Q: What does PBEsol+D3 give for wurtzite CdO (P63mc)?
A: The calculated energy band gap is 0.00 eV.
Experiment gives CdO (phase not stated) a band gap of 0.84 eV (low-temperature data where available).